First-principles data

r2SCAN meta-GGA gives an In atom (bonded to 5 O; 3.68 Å from the defect) at an O vacancy (charge +2; the missing O was bonded to 1 Ga and 3 Zn; nearest metals Zn at 1.8 Å, Ga at 2.0 Å, Zn at 2.8 Å, Zn at 2.8 Å and In at 3.5 Å) in InGaZnO$_4$ (amorphous, low density, 5.24 g/cm³) (remark: not checked against measurements; a learned potential made the glass; includes a lasting rearrangement of the glass; without the cell's charged background, about 0.2 eV higher per unit of positive charge; with the core hole its sign may differ) a ΔE$_B$(In 1s, initial state) with respect to the pristine-film In average of 0.07 eV and an initial-state ΔBE(In 1s) vs. the same atom without the defect of 0.06 eV. r2SCAN meta-GGA gives an In atom (bonded to 6 O; 3.45 Å from the defect) at an O vacancy holding one H (charge -1; as H on metal; the missing O was bonded to 1 In, 1 Ga and 2 Zn; nearest metals In at 1.8 Å, Zn at 2.0 Å, Zn at 2.3 Å, Ga at 2.7 Å and Ga at 3.5 Å) in amorphous 2:1:1 indium-gallium-zinc oxide (remark: not checked against measurements; a learned potential made the glass; it may ionize in a larger cell; metals trap two of the electrons, and in HSE06 such forms are almost never as stable as charge +1; without the cell's charged background, about 0.2 eV higher per unit of positive charge; with the core hole its sign may differ) a ΔE$_B$(In 1s, initial state) with respect to the pristine-film In average of -0.88 eV and an initial-state ΔBE(In 1s) vs. the same atom without the defect of -0.14 eV. r2SCAN meta-GGA gives an In atom (bonded to 5 O; 3.75 Å from the defect) at an O vacancy holding one H (charge -1; as H on metal; the missing O was bonded to 3 In; nearest metals In at 1.8 Å, In at 1.9 Å, In at 2.2 Å, In at 3.5 Å and In at 3.5 Å) in amorphous form of In$_2$O$_3$ (remark: not checked against measurements; a learned potential made the glass; it may ionize in a larger cell; metals trap two of the electrons, and in HSE06 such forms are almost never as stable as charge +1; without the cell's charged background, about 0.2 eV higher per unit of positive charge; with the core hole its sign may differ) a ΔE$_B$(In 1s, initial state) with respect to the pristine-film In average of 0.27 eV and an initial-state ΔBE(In 1s) vs. the same atom without the defect of -0.12 eV. r2SCAN meta-GGA predicts that an In atom (bonded to 4 O; to 6 O without the defect; 2.55 Å from the defect) at an O vacancy holding one H (charge -1; as H on metal; the missing O was bonded to 3 In and 1 Ga; nearest metals In at 1.6 Å, In at 1.7 Å, In at 2.5 Å, In at 3.3 Å and In at 3.4 Å) in amorphous 4:1:1 indium-gallium-zinc oxide (remark: not checked against measurements; a learned potential made the glass; it may ionize in a larger cell; metals trap two of the electrons, and in HSE06 such forms are almost never as stable as charge +1; without the cell's charged background, about 0.2 eV higher per unit of positive charge; with the core hole its sign may differ) has a ΔE$_B$(In 1s, initial state) with respect to the pristine-film In average of 0.09 eV and an initial-state ΔBE(In 1s) vs. the same atom without the defect of 0.17 eV. r2SCAN meta-GGA predicts that an In atom (bonded to 6 O; to 5 O without the defect; 2.66 Å from the defect) at interstitial H (charge +1; as a hydroxyl; nearest metals In at 2.6 Å, Zn at 2.7 Å, In at 2.7 Å, In at 2.7 Å and In at 2.8 Å) in amorphous In-Ga-Zn oxide (In:Ga:Zn = 2:1:2) (remark: not checked against measurements; a learned potential made the glass; without the cell's charged background, about 0.2 eV higher per unit of positive charge; with the core hole its sign may differ) has a ΔE$_B$(In 1s, initial state) with respect to the pristine-film In average of 0.09 eV and an initial-state ΔBE(In 1s) vs. the same atom without the defect of 0.26 eV. r2SCAN meta-GGA predicts that an In atom (bonded to 6 O; 3.81 Å from the defect) at an O vacancy holding one H (charge -1; as H on metal; the missing O was bonded to 2 In and 2 Zn; nearest metals Ga at 1.6 Å, In at 1.6 Å, Zn at 2.1 Å, Ga at 3.2 Å and Zn at 3.4 Å) in amorphous In-Ga-Zn oxide (In:Ga:Zn = 3:1:1) (remark: not checked against measurements; a learned potential made the glass; it may ionize in a larger cell; metals trap two of the electrons, and in HSE06 such forms are almost never as stable as charge +1; without the cell's charged background, about 0.2 eV higher per unit of positive charge; with the core hole its sign may differ) has a ΔE$_B$(In 1s, initial state) with respect to the pristine-film In average of -0.11 eV and an initial-state ΔBE(In 1s) vs. the same atom without the defect of -0.03 eV. r2SCAN meta-GGA predicts that an In atom (bonded to 6 O; 3.44 Å from the defect) at an O vacancy holding one H (charge +1; as H on metal; the missing O was bonded to 3 In; nearest metals In at 2.1 Å, In at 2.2 Å, In at 2.3 Å, In at 3.5 Å and In at 3.8 Å) in amorphous 10:1:1 indium-gallium-zinc oxide (remark: not checked against measurements; a learned potential made the glass; without the cell's charged background, about 0.2 eV higher per unit of positive charge; with the core hole its sign may differ) has a ΔE$_B$(In 1s, initial state) with respect to the pristine-film In average of -0.49 eV and an initial-state ΔBE(In 1s) vs. the same atom without the defect of 0.07 eV. r2SCAN meta-GGA predicts that an In atom (bonded to 5 O; 2.80 Å from the defect) at interstitial H (charge -1; as a hydroxyl; nearest metals Ga at 2.5 Å, In at 2.8 Å, Zn at 2.8 Å, Zn at 3.2 Å and Ga at 3.3 Å) in amorphous 3:1:2 indium-gallium-zinc oxide (remark: not checked against measurements; a learned potential made the glass; it may ionize in a larger cell; metals trap two of the electrons, and in HSE06 such forms are almost never as stable as charge +1; without the cell's charged background, about 0.2 eV higher per unit of positive charge; with the core hole its sign may differ) has a ΔE$_B$(In 1s, initial state) with respect to the pristine-film In average of 0.56 eV and an initial-state ΔBE(In 1s) vs. the same atom without the defect of 0.58 eV. r2SCAN meta-GGA predicts that an In atom (bonded to 5 O; to 6 O without the defect; 2.85 Å from the defect) at an O vacancy (charge +2; the missing O was bonded to 3 In and 1 Zn; nearest metals Zn at 1.9 Å, In at 2.1 Å, In at 2.4 Å, In at 2.9 Å and In at 3.3 Å) in non-crystalline In-Zn oxide of metal composition In:Zn = 2:1 (remark: not checked against measurements; a learned potential made the glass; includes a lasting rearrangement of the glass; without the cell's charged background, about 0.2 eV higher per unit of positive charge; with the core hole its sign may differ) has a ΔE$_B$(In 1s, initial state) with respect to the pristine-film In average of -0.15 eV and an initial-state ΔBE(In 1s) vs. the same atom without the defect of 0.30 eV. r2SCAN meta-GGA gives an In atom (bonded to 5 O; 3.35 Å from the defect) at an O vacancy holding one H (charge -1; as H on metal; the missing O was bonded to 2 In and 1 Ga; nearest metals In at 1.8 Å, In at 2.2 Å, Ga at 2.9 Å, Ga at 3.2 Å and Ga at 3.2 Å) in amorphous In-Ga oxide (In:Ga = 2:1) (remark: not checked against measurements; a learned potential made the glass; it may ionize in a larger cell; metals trap two of the electrons, and in HSE06 such forms are almost never as stable as charge +1; without the cell's charged background, about 0.2 eV higher per unit of positive charge; with the core hole its sign may differ) a ΔE$_B$(In 1s, initial state) with respect to the pristine-film In average of -0.20 eV and an initial-state ΔBE(In 1s) vs. the same atom without the defect of 0.07 eV. r2SCAN meta-GGA predicts that an In atom (with a share of the trapped electrons; neighbours O at 2.07, 2.17, 2.26 and 2.37 Å; nearest metal Ga at 2.65 Å; 1.45 Å from the defect) at an O vacancy (charge 0; the missing O was bonded to 1 In and 3 Ga; nearest metals In at 1.5 Å, Ga at 1.6 Å, Ga at 2.7 Å, Ga at 2.7 Å and Ga at 3.1 Å) in non-crystalline In-Ga oxide of metal composition In:Ga = 1:1 (remark: not checked against measurements; a learned potential made the glass; includes a lasting rearrangement of the glass; with the core hole its sign may differ) has a ΔE$_B$(In 1s, initial state) with respect to the pristine-film In average of 0.09 eV and an initial-state ΔBE(In 1s) vs. the same atom without the defect of -0.07 eV. r2SCAN meta-GGA predicts that an In atom (bonded to 6 O; 3.83 Å from the defect) at an O vacancy (charge 0; the missing O was bonded to 4 In; nearest metals In at 1.8 Å, In at 2.2 Å, In at 2.3 Å, In at 2.4 Å and Ga at 3.6 Å) in non-crystalline In-Ga oxide of metal composition In:Ga = 3:1 (remark: not checked against measurements; a learned potential made the glass; with the core hole its sign may differ) has a ΔE$_B$(In 1s, initial state) with respect to the pristine-film In average of -0.23 eV and an initial-state ΔBE(In 1s) vs. the same atom without the defect of 0.36 eV. r2SCAN meta-GGA predicts that an In atom (bonded to 5 O; to 6 O without the defect; 3.76 Å from the defect) at an O vacancy (charge +2; the missing O was bonded to 1 Ga and 2 Zn; nearest metals Zn at 2.4 Å, Ga at 2.5 Å, Zn at 2.7 Å, Zn at 3.0 Å and Zn at 3.4 Å) in amorphous 5:1:3 indium-gallium-zinc oxide (remark: not checked against measurements; a learned potential made the glass; includes a lasting rearrangement of the glass; without the cell's charged background, about 0.2 eV higher per unit of positive charge; with the core hole its sign may differ) has a ΔE$_B$(In 1s, initial state) with respect to the pristine-film In average of -0.13 eV and an initial-state ΔBE(In 1s) vs. the same atom without the defect of -0.05 eV. r2SCAN meta-GGA gives an In atom (with a share of the trapped electrons; neighbours O at 2.16, 2.23 and 2.25 Å; nearest metal Zn at 2.83 Å; 2.78 Å from the defect) at interstitial H (charge -1; as a hydroxyl; nearest metals Zn at 2.4 Å, Ga at 2.5 Å, Zn at 2.6 Å, In at 2.8 Å and In at 3.0 Å) in amorphous 5:1:6 indium-gallium-zinc oxide (remark: not checked against measurements; a learned potential made the glass; it may ionize in a larger cell; metals trap two of the electrons, and in HSE06 such forms are almost never as stable as charge +1; without the cell's charged background, about 0.2 eV higher per unit of positive charge; with the core hole its sign may differ) a ΔE$_B$(In 1s, initial state) with respect to the pristine-film In average of 0.21 eV and an initial-state ΔBE(In 1s) vs. the same atom without the defect of -0.38 eV. r2SCAN meta-GGA gives an In atom (bonded to 6 O; 2.63 Å from the defect) at interstitial H (charge +1; as a hydroxyl; nearest metals In at 2.6 Å, In at 2.7 Å, In at 2.7 Å, In at 2.8 Å and In at 3.0 Å) in non-crystalline In-Zn oxide of metal composition In:Zn = 5:1 (remark: not checked against measurements; a learned potential made the glass; without the cell's charged background, about 0.2 eV higher per unit of positive charge; with the core hole its sign may differ) a ΔE$_B$(In 1s, initial state) with respect to the pristine-film In average of -0.09 eV and an initial-state ΔBE(In 1s) vs. the same atom without the defect of 0.31 eV.